Calculated properties

GeNiTi [P-6m2]; PET-OMat-S (machine-learned potential); volume 14 Å³ per atom
AgHg3Nb6 [Amm2]; r2SCAN; bulk modulus 133 GPa
Ag2HgSbTe4 [I-42m]; PBEsol; volume 34 Å³ per atom
Cl6InKTiTl [R3]; PBEsol; net moment 0.1 μB per atom
C5Si2TiV2 [P3m1], biaxially strained by +1% in the (0001) plane; r2SCAN (remark: doubtful: the average over energy may be far from the value at the Fermi level itself, and can even change the other way); density of states within about 0.2 eV of the Fermi level 0.414 states/eV per atom
Kr [P63/mmc]; HSE06+BSE; binding energy of the lowest direct exciton 2.048 eV; energy of the lowest bright exciton 6.595 eV; refractive index at 589 nm with excitons 1.445 [experiment: Kr (fcc, Fm-3m): exciton binding energy 1.53 eV (Wannier series Rydberg, fitted for n >= 2); Kr (solid, Fm-3m): refractive index 1.346 (at 546.1 nm, solid at the triple point)]
ordered Al0.2Sc0.8N [R-3m]; PET-OMat-S (machine-learned potential); shear modulus (Hill average) 139.4 GPa; Young's modulus (Hill average) 339.3 GPa; elastic constant C11 397.7 GPa; elastic constant C12 111.8 GPa; elastic constant C13 85.95 GPa; elastic constant C33 432.5 GPa
AgCoRu [Pmm2], same cell size and shape as RuIrCo; r2SCAN; calculated band gap 0.0 eV
Cu2HgS3SnTe [Cm], under +5.4% shear between [001] and [010]; HSE06 (remark: doubtful); calculated smallest direct gap 0.498 eV
FePt2Ga [I4/mmm], +2% uniaxial strain along [001], other dimensions held; r2SCAN; net moment 0.9 μB per atom
AlPtV [P6_3/mmc], ferromagnetically ordered; r2SCAN (remark: doubtful); net moment 0.8 μB per atom
NaPRb2 [P6_3/mmc]; PBEsol; calculated smallest direct gap 0.302 eV
Cu5Ru [Cmmm], at 5 gigapascals; PBEsol; elastic Debye temperature 368.9 K
TaTiW2 [P42/mmc]; PBEsol; energy of formation 0.0 eV per atom
La2O12Pb2W2Zn [R-3]; PBEsol; hole mass (harmonic mean over directions) 1.269 m_e
AlTa6W5 [Immm]; MACE-MPA-0 (machine-learned potential); lowest optical phonon at the zone centre (negative if imaginary) 98.92 cm⁻¹
PtSn4 [Ccce], under +2.25% shear between [010] and [001]; HSE12s; density of states within about 0.2 eV of the Fermi level 0.248 states/eV per atom; energy relative to the unstrained cell 1.195 meV/atom; shear stress 0.626 GPa
Al7Cu5 [Amm2]; HSE06; density of states within about 0.4 eV of the Fermi level 0.270 states/eV per atom
Ca4FeNi2C5 [C2/m], -3% biaxial strain in the (001) plane; HSE06 (remark: not the ground state; doubtful: the run may have ended in a false, metastable or unconverged electronic or spin state); net moment 0.2 μB per atom
As2GeTe4 [R-3m], biaxially strained by +1% in the (0001) plane; HSEsol; calculated band gap 0.4 eV
C6H12Se2 [P-1]; r2SCAN+D3(BJ) (remark: doubtful); hole mass (harmonic mean over directions) 4.171 m_e
C22H18O2 [P-1], at 4 GPa; rVV10 (remark: doubtful); hole mass (harmonic mean over directions) 3.214 m_e
ordered Ba0.5Ca0.5TiO3 [Amm2], (010) biaxial strain, ε_∥ = +3%, ε_⊥ = 0; PBEsol; hole mass (harmonic mean over directions) 1.381 m_e; energy relative to the unstrained cell 19.88 meV/atom; mean in-plane stress, positive in tension 8.349 GPa
In2Ga3As5 [Cm]; PBEsol+D3 (remark: doubtful: it includes the strain energy of another functional's geometry); energy of formation -0.3 eV per atom
Pd2RuSi4 [R-3m], same cell size and shape as RuNi2Si4; r2SCAN; calculated band gap 0.0 eV
Cd2GeSe4 [P1]; MACE-MPA-0 (machine-learned potential); volume 29 Å³ per atom
ordered V6CrSi0.5Ge0.5 [Fm-3]; PET-OMat-S (machine-learned potential) (remark: without LO-TO splitting); top optical phonon 348 cm⁻¹
Cd5MgS5Te [P3m1]; MACE-MPA-0 (machine-learned potential) (remark: without LO-TO splitting); top optical phonon 320 cm⁻¹
NbNi7 [Fm-3m]; TM (remark: doubtful); density of states within about 0.2 eV of the Fermi level 1.058 states/eV per atom; spin polarisation near the Fermi level -52.62 %; largest spin moment on one atom 0.840 μB
C8H2F4O4 [C2/m], at 4.5 gigapascals; HSE06+D3; calculated band gap 5.2 eV
Cd2Fe3Sn [P4/mmm]; TASK; density of states within about 0.2 eV of the Fermi level 0.693 states/eV per atom; spin polarisation near the Fermi level -64.57 %; largest spin moment on one atom 3.158 μB
SSb2Te2 [Cm]; PET-OMAD-S+D3(BJ) (machine-learned potential) (remark: without LO-TO splitting); top optical phonon 250 cm⁻¹